Simulation summary

compound  case  functional  remark  result
reactant complex of the gas-phase ligand exchange Ir(acac)(CO)2 + Al(CH3)3 → Ir(CH3)(CO)2 + Al(acac)(CH3)2  singlet; acac: acetylacetonate  ωB97X-D3(BJ)  -  r(Al–O) for the bond made in the reaction 2.04 Å; Mayer bond order of the Al–O bond formed in the reaction 0.34
gaseous Al(OH)2  -  PBE0-D3(BJ)  -  Al-O bond distance, center to ligand 1.698 Å; IAO atomic charge at the Al centre 1.00 e; q_Bader(Al), central atom 1.70 e
intermediate (IM) on the aqueous-phase pathway for Al–O bond breaking by HCl in the Al(OH)2(H2O)-OAl(OH)2(H2O) cluster model of Al2O3  3 further explicit waters, etchant at 1 mol/L, its parts already together, a path on which the metal first binds the new group; at this point: with the bond whole and a new group other than water on the metal  B3LYP-D4/C-PCM  -  internuclear distance of the scissile Al–O bond to the leaving group 1.916 Å; Al–Cl distance to the incoming group 2.337 Å; new bond–leaving group bond angle 89 °
product complex of the gas-phase reaction Al(CH3CH(CH3)O)(CH3)2 + Si(OH)2(OSiH3)2 → Al(OSi(OH)(OSiH3)2)(CH3)2 + CH3CH(CH3)OH  singlet; second reactant: a molecular model of a geminal silanol; surface modeled: silica  ωB97X-D3(BJ)  -  scissile Al–O bond distance 1.96 Å; Mayer bond order of the Al–O bond broken in the reaction 0.52; scissile H–O bond distance 2.70 Å; Mayer bond order of the H–O bond broken in the reaction 0.00; r(Al–O) for the bond made in the reaction 1.77 Å; Mayer bond order of the Al–O bond formed in the reaction 0.89
second transition state in the aqueous cleavage of the Al-O bond of Al(OH)2(H2O)-OSi(OH)3 (a cluster model of a silicate of Al) by HCl  3 further explicit waters, etchant at 1 mol/L, its parts already together, a path on which the metal first binds the new group; at this point: H transfer  B3LYP-D4/C-PCM  -  internuclear distance of the scissile Al–O bond to the leaving group 1.918 Å; abs(ν_imag) 595 cm⁻¹
the second transition state in the aqueous cleavage of the Al-O bond of Al(OH)2(H2O)-OAl(OH)2(H2O) (a cluster model of Al2O3) by NH3  3 further explicit waters, etchant at 1 mol/L, a path on which the metal first binds the new group; at this point: Al-O breaks  B3LYP-D4/C-PCM  -  internuclear distance of the scissile Al–O bond to the leaving group 2.765 Å; abs(ν_imag) 98 cm⁻¹
gaseous Al(O)Me  name: methyloxoaluminium  ωB97X-D3(BJ)  -  Al–O distance 1.595 Å; Al–C distance 1.933 Å; C–Al–O angle 180 °
first transition state in the aqueous cleavage of the Al-O bond of Al(OH)2(H2O)-OSi(OH)3 (a cluster model of a silicate of Al) by HF2⁻  3 further explicit waters, etchant at 1 mol/L, a path on which the metal first binds the new group; at this point: Al-F forms and H transfer  B3LYP-D4/C-PCM  -  internuclear distance of the scissile Al–O bond to the leaving group 1.729 Å; abs(ν_imag) 81 cm⁻¹; bond-forming Al–F distance 2.635 Å; angle between the incoming and leaving groups at the reaction center 81 °
transition state of the gas-phase reaction Al(CH3CH(CH3)O)(CH3)2 + cyclo[NHSiH2NHSiH2] → Al(cyclo[NSiH2NHSiH2])(CH3)2 + CH3CH(CH3)OH  singlet path; second reactant: a molecular model of a silazane ring of two Si; surface modeled: silicon nitride  ωB97X-D3(BJ)  -  breaking Al–O bond length 1.88 Å; Mayer bond order of the scissile aluminum–oxygen bond 0.66; breaking H–N bond length 1.31 Å; Mayer bond order of the scissile hydrogen–nitrogen bond 0.40; r(Al–N) for the bond being formed 1.94 Å; Mayer bond index for the forming Al-N bond 0.65
an intermediate of the gas-phase ligand exchange Ir(acac)(cod) + AlH3 → IrH(cod) + AlH2(acac)  singlet, with both the old and the new bonds; acac: acetylacetonate, cod: 1,5-cyclooctadiene  ωB97X-D3(BJ)  -  r(Al–O) for the bond made in the reaction 1.76 Å; Mayer bond order of the Al–O bond formed in the reaction 0.88
gas-phase reaction Al(CH3CH(CH3)O)(CH3)2 + SiH3NHSiH3 → Al(N(SiH3)2)(CH3)2 + CH3CH(CH3)OH  second reactant: a molecular model of an imide bridge; surface modeled: silicon nitride  ωB97X-D3(BJ)  -  R_Al–O (reacting bond in reactant 1) 1.70 Å; Al–O Mayer bond order in the first reactant (reacting bond) 1.14; Hirshfeld partial charge on the Al atom of the first reactant 0.61 e; length of the reacting H–N bond in the second reactant 1.01 Å; Mayer bond order (MBO) of the reactive H–N bond in the second reactant 0.91
the second transition state in the aqueous cleavage of the Al-O bond of Al(OH)2(H2O)-OAl(OH)2(H2O) (a cluster model of Al2O3) by H2O2 (keeping its O-O bond)  3 further explicit waters, etchant at 1 mol/L, a path on which the metal first binds the new group; at this point: H transfer  B3LYP-D4/C-PCM  -  internuclear distance of the scissile Al–O bond to the leaving group 1.843 Å; abs(ν_imag) 424 cm⁻¹
reactant complex of the gas-phase reaction Al(CH3CH(CH3)O)(CH3)2 + SiH3OH → Al(OSiH3)(CH3)2 + CH3CH(CH3)OH  singlet; second reactant: a molecular model of a lone silanol, in its smallest model; surface modeled: silica  ωB97X-D3(BJ)  -  scissile Al–O bond distance 1.76 Å; Mayer bond order of the Al–O bond broken in the reaction 0.93; scissile H–O bond distance 0.98 Å; Mayer bond order of the H–O bond broken in the reaction 0.86; r(Al–O) for the bond made in the reaction 1.99 Å; Mayer bond order of the Al–O bond formed in the reaction 0.46
the transition state in the aqueous cleavage of the Al-O bond of Al(OH)2(H2O)-OAl(OH)2(H2O) (a cluster model of Al2O3) by water (helped by NH3)  3 further explicit waters, etchant at 1 mol/L, hydrolysis; at this point: Al-O breaks  B3LYP-D4/C-PCM  -  internuclear distance of the scissile Al–O bond to the leaving group 2.610 Å; abs(ν_imag) 115 cm⁻¹
aqueous [Al(H2O)5-OH2]³⁺  reactant, before attack at the bond written as a dash  B3LYP-D4/C-PCM  continuum solvation is poor at so high a charge  internuclear distance of the scissile Al–O bond to the leaving group 1.903 Å
gaseous AlOF⁻  doublet, anion of: fluorooxoaluminium  ωB97X-D3(BJ)  -  Al–O distance 1.638 Å; Al–F distance 1.713 Å; F–Al–O angle 131 °